Calculated properties

rev-vdW-DF2 run on Al₂BP₃ (space group #156) finished: mean electron effective mass = 0.35 m_e
LDA+U run on CrMoO₆, two-dimensional structure, +0.5% biaxial strain in its plane finished: mean electron effective mass = 0.81 m_e
PBE run on zirconium(IV) oxide (space group #29) (remark: doubtful) finished: mean electron effective mass = 1.93 m_e
PBEsol run on Rb2SnGeBr6 (space group P4/mmm), on the lattice of Rb2SnGeI6 finished: mean electron effective mass = 0.24 m_e